Zn$_{3}$BeS$_{4}$ (P$\bar{4}$3m) by DFT-r2SCAN => ρ 3.80 g/cm³, E$_{hull}$ (compound itself excluded from the hull) 20 meV/atom, atomization energy per atom 3.53 eV atom⁻¹
Li$_{2}$MgSn$_{2}$Te$_{4}$ (R$\bar{3}$m) by DFT-HSE06 => calculated E$_{g}$^dir 1.28 eV, bandgap calculated with spin–orbit coupling (SOC) 0.96 eV
CdTi$_{2}$O$_{5}$(021) (Cmcm) by DFT-r2SCAN => ionization potential 6.54 eV
NaNbO3 (R3c) by DD-r2SCANH with spin-orbit coupling => bandgap difference (lowest direct − fundamental, DD-r2SCANH) 0.00 eV
YNi2ScO7 (Imma) by r2SCAN+U => G 128 GPa, Young's modulus 321 GPa
InPbBi (I41md) by r2SCAN+rVV10 => ρ 9.78 g/cm³, atomization energy per atom 2.73 eV atom⁻¹, DOS at E$_{F}$ 0.486 per eV per atom
HfSiO$_{4}$ (I4$_{1}$/amd) by DFT-r2SCAN => Debye sound velocity 4.47 km/s, fastest elastic wave speed in any crystal direction 8.49 km/s, minimum sound velocity over all directions 2.78 km/s, longitudinal acoustic impedance of the polycrystalline aggregate 52.0 MRayl, amorphous limit of the lattice thermal conductivity at room temperature from the Cahill model 1.37 W/(m·K)
ScAlO$_{3}$ (R3m), temperature: 300, grain: 1 by DFT-r2SCAN => highest principal lattice thermal conductivity (LTC) at room temperature from an r2SCAN phonon BTE calculation 22.46 W/(m·K), directionally averaged lattice thermal conductivity κ$_{l}$ at room temperature for a monoisotopic composition (Peierls–Boltzmann equation, r2SCAN) 21.16 W/(m·K), four-phonon scattering rate of heat-carrying phonons normalized to their total rate at room temperature (Boltzmann equation, r2SCAN functional) 5.0 %, cutoff MFP giving half of the total lattice thermal conductivity at room temperature by the BTE with the r2SCAN meta-GGA 55.4 nm, a-axis lattice thermal conductivity at room temperature (r2SCAN, phonon BTE) 22.46 W/(m·K), κ$_{lat}$,b (300 K, BTE, r2SCAN) 22.46 W/(m·K)